{"compound": "NpNiSn", "space_group": "No. 62", "method": "r2SCAN meta-GGA", "N(EF) with SOC [per eV per atom]": 0.71}
{"compound": "Cs2LiRuCl6", "space_group": "No. 164", "method": "r2SCAN+rVV10", "me* [m₀]": 12.00}
{"compound": "K2Mg(SO4)2·2H2O", "space_group": "No. 2", "method": "r2SCAN shifted to the HSE06 gap", "n∞": 1.54, "optical permittivity ε_opt": 2.37, "real refractive index (589 nm)": 1.55, "Δn (long-wavelength limit)": 0.035, "refractive-index anisotropy at 589 nm": 0.036, "constringence": 89}
{"compound": "Cu2MgSe2", "space_group": "R-3m", "method": "r2SCAN shifted to the HSE06 gap", "theoretical absorption onset energy minus bandgap [eV]": 0.04, "direct absorption onset at α = 10 μm⁻¹ [eV]": 2.83, "direct absorption coefficient at 589 nm [per μm]": 5.2, "photovoltaic efficiency limit of a 0.5 μm film from direct optical transitions [%]": 31.0}
{"compound": "Y2Cu", "space_group": "No. 62", "method": "r2SCAN meta-GGA", "electron occupation of the 4d subshell per yttrium atom": 2.2, "band center ε_4d − EF of occupied Y states [eV]": -1.33, "electron occupation of the 3d subshell per copper atom": 9.6, "band center ε_3d − EF of occupied Cu states [eV]": -3.20}
{"compound": "WNi6Sb", "space_group": "Pmm2", "method": "r2SCAN meta-GGA", "volume-normalized absorption cross section of a small nanosphere in water (400–700 nm) [μm²/μm³]": 11, "volume-normalized absorption cross section of a small nanosphere in water (700–1350 nm) [μm²/μm³]": 3.6}
{"compound": "HgAtF", "space_group": "No. 2", "method": "r2SCAN + SOC", "bandgap (r2SCAN, SOC included) [eV]": 0.25}
{"compound": "SrRhZnSn2", "space_group": "No. 129", "method": "r2SCAN meta-GGA", "volume [Å3/atom]": 23.3}
{"compound": "RaYF5", "space_group": "No. 15", "method": "r2SCAN meta-GGA", "n-type DOS effective mass [m₀]": 0.55, "NC (300 K) [cm⁻³]": 1e+19, "energy difference between the first and second conduction bands [eV]": 0.50, "hole effective mass [m₀]": 9.6, "DOS effective mass m*_DOS (holes) [m₀]": 9.8, "300 K effective density of valence-band states NV [cm⁻³]": 7.7e+20}
{"compound": "La2NiPt3As4", "space_group": "No. 115", "method": "r2SCAN meta-GGA", "mean atoms-in-molecules (AIM) basin volume for La [Å³]": 21.1, "mean atoms-in-molecules (AIM) basin volume for Ni [Å³]": 14.3, "mean atoms-in-molecules (AIM) basin volume for Pt [Å³]": 21.4, "mean atoms-in-molecules (AIM) basin volume for As [Å³]": 17.9}
{"compound": "LaAl3(BO3)4", "space_group": "R32", "method": "r2SCAN meta-GGA", "me* [m₀]": 9.40}
{"compound": "In2SnBi", "space_group": "No. 123", "method": "r2SCAN+rVV10", "unscreened Drude plasma energy [eV]": 8.42, "smallest principal Drude plasma energy ħω_p [eV]": 8.20, "energy of the lowest plasmon mode [eV]": 11.81, "localised surface plasmon Q factor (−ε1/ε2) for 633 nm light": 0.92, "opaque-surface solar absorptance α_sol [%]": 18, "luminous transmittance of a 10 nm thick film [%]": 11}